Calculated properties

## RuCo2NiSi8 [P4/mmm], (001) in-plane biaxial strain of +2%
PBEsol results
electron-phonon resistivity at 300 K: 40.8 uOhm cm

## Ir3Zn [I4/mmm]
PBEsol results
electron-phonon resistivity at 300 K: 9.1 uOhm cm

## Nb2AuC [R3m]
PBEsol results
electron-phonon resistivity at 300 K: 31.9 uOhm cm

## BaSrZn [P4/mmm]
PBEsol results
electron-phonon resistivity at 300 K: 40.3 uOhm cm

## Ta2WVC4 [Pmm2]
PBEsol results
electron-phonon resistivity at 300 K: 68.1 uOhm cm

## Zr2MgIn [Pmmm], fixed Zr2ZnIn cell
PBEsol results
electron-phonon resistivity at 300 K: 24.5 uOhm cm

## Pd5SnAs [P4/mmm]
PBEsol results
electron-phonon resistivity at 300 K: 18.8 uOhm cm

## Ta3Nb2 [I4/mmm]
PBEsol results
electron-phonon resistivity at 300 K: 15.6 uOhm cm

## YPdSi2 [R-3m], on the lattice of YPdGe2
PBEsol results
electron-phonon resistivity at 300 K: 26.6 uOhm cm

## ScAgZn2 [F-43m]
r²SCAN results
electron-phonon resistivity at 300 K: 21.9 uOhm cm

## TaZn3 [P-6m2]
r²SCAN results
electron-phonon resistivity at 300 K: 26.4 uOhm cm

## AlRuGa [Pmmm]
r²SCAN results
electron-phonon resistivity at 300 K: 8.5 uOhm cm

## Ni2CuZn4 [I4/mmm]
PBEsol results
electron-phonon resistivity at 300 K: 10.3 uOhm cm

## Ru2Ni [P-3m1], +2.4% biaxial strain in the (0001) plane
PBEsol results
electron-phonon resistivity at 300 K: 20.3 uOhm cm

## IrCu2 [Immm]
r²SCAN results
electron-phonon resistivity at 300 K: 7.1 uOhm cm

## WRuAl2 [I4/mmm], fixed WRuNi2 cell
r²SCAN results
electron-phonon resistivity at 300 K: 11.9 uOhm cm